crystal; system; theory; remark; result
otherwise H-covered Si(001)-2×1; "band of the twist of GeH2 bonded to two Si (mixed with the wag of GeH2 bonded to two Si; one mode per cell) at the reacting site before the step Cl* + H* → HCl(g) (with one atom from each of two neighbouring top atoms that aren't dimerised (GeH-Cl and GeH-H); each site atom also has an outer H), 2.4 nm² cell"; rev-vdW-DF2; not checked against measurements; surface-normal component of the infrared intensity per cell 0.0 km/mol
α-cristobalite SiO2(101) with 4.9 single silanols per nm²; "band of the skeletal bend at CH bonded to two C and Hf (mixed with the skeletal bend at Hf bonded to five C, two N and O; bend of CH bonded to two C and Hf; the higher in wavenumber of 2 such; 2 modes per cell) at the reacting site before the step O-Hf(C5H5)(NMe2)2* → O-HfH(C5H5)(NMe2)* + MeN=CH2 (earlier: HfCp(NMe2)3 binds at O-H and loses NMe2 as HNMe2), 1.6 nm² cell"; rev-vdW-DF2; not checked against measurements; surface-normal component of the infrared intensity per cell 0.3 km/mol
bare (0001)-oriented Ru; "band of the C-H stretch of CH3 bonded to Ru and Si (the 3rd highest in wavenumber of 3 such; one mode per cell) at the reacting site before the step Cl* + SiMe3* → SiMe3Cl (earlier: SiMe3Cl dissociates at its bond to Cl), 1.0 nm² surface cell"; rev-vdW-DF2; not checked against measurements; surface-normal component of the infrared intensity per cell 0.1 km/mol
hydroxylated α-Al₂O₃(0001) with a bridging OH density of 15.3 nm⁻²; "band of the O-H stretch of OH bonded to two Al (the higher in wavenumber of 2 such; 3 modes per cell) at the reacting site before the step O-H* + MoCl5 → O-MoCl4* + HCl, 1.4 nm² surface cell"; r2SCAN+rVV10; not checked against measurements; surface-normal component of the infrared intensity per cell 36 km/mol
otherwise hydrogen-covered germanium (110) face; band of the rock of SiH3 bonded to Ge (2 modes per cell) at the reacting site after the step SiH4(g) → SiH3* + H* (at two bonded surface atoms (bare Ge and bare Ge)), 1.4 nm² surface cell; r2SCAN+rVV10; "not checked against measurements; this method's intensities are noisy on Si and Ge, and weak ones by twofold or more; the product may have lower forms"; surface-normal component of the infrared intensity per cell 1.3 km/mol
bixbyite In₂O₃(111) hydroxylated to 3.4 bridging OH groups per nm²; "band of the Hf-O stretch of OH bonded to Hf and In (mixed with the In-O stretch of OH bonded to Hf and In; skeletal bend at In bonded to six O; one mode per cell) at the reacting site after the step O-H* + HfCl4 → O-HfCl3* + HCl, 1.8 nm² surface cell"; rev-vdW-DF2; "not checked against measurements; noisy force constants; the product may have lower forms"; surface-normal component of the infrared intensity per cell 5.5 km/mol
AlN(10-10), with one NH2 on each top Al and one H on each top N; band of the scissor of NH2 bonded to Al (one mode per cell) at the reacting site after the step N-H* + SiMe3(NMe2) → N-SiMe3* + HNMe2, 0.9 nm² cell; PBEsol; "not checked against measurements; the product may have lower forms; rough, from few k-points"; infrared intensity per cell, sum of the two in-plane polarizations 0.1 km/mol
β-Si3N4(0001) with 6.0 NH2 and 6.0 NH per nm²; "band of the N-H stretch of hydrogen-bonded NH2 bonded to two Si (the lower in wavenumber of 2 such; one mode per cell) at the reacting site before the step N-MoF5* + N2H4 → N-MoF4(NHNH2)* + HF (earlier: MoF6 binds at N-H and loses F as HF; one surface proton had also moved), 1.5 nm² cell"; PBEsol; not checked against measurements; surface-normal component of the infrared intensity per cell 5.7 km/mol
hydroxylated (1̄11) face of monoclinic-phase HfO₂ with singly coordinated OH at 2.3 nm⁻² and bridging OH at 2.3 nm⁻²; "band of the bend of OH bonded to two Hf (the higher in wavenumber of 2 such; one mode per cell) at the reacting site before the step O-H* + SiMe3Cl → O-SiMe3* + HCl, 1.3 nm² surface cell"; PBEsol; not checked against measurements; surface-normal component of the infrared intensity per cell 0.0 km/mol
Si0.5Ge0.5(100), with OH on each dimer's Si and H on its Ge, on alternate sides of the row; "band of the bend of GeH bonded to three Si (mixed with the bend of GeH bonded to two Ge and Si; 2 modes per cell), 1.2 nm² surface cell"; PBEsol; "not checked against measurements; one random arrangement of the alloy"; surface-normal component of the infrared intensity per cell 0.1 km/mol